Computed values

rev-vdW-DF2 gives Zr_Mo–H_ad complex in free-standing monolayer 2H-MoTe₂ a thermodynamically stable charge state with the Fermi level at mid-gap of -1 e.
r2SCAN+rVV10 predicts that freestanding monolayer h-BN with CH₂ at the N site has a thermodynamically stable charge state with the Fermi level at mid-gap of -1 e.
r2SCAN+rVV10 predicts that Re_ad on free-standing ML 2H-WS₂ has a thermodynamically stable charge state with the Fermi level at mid-gap of 0.00 e.
dielectric-dependent range-separated hybrid r2SCAN predicts that an adatom of Si on free-standing monolayer MoSi2N4 has a thermodynamically stable charge state with the Fermi level at mid-gap of 0.00 e, a most positive stable charge state of 1 e and a lowest accessible stable charge state q of -1 e.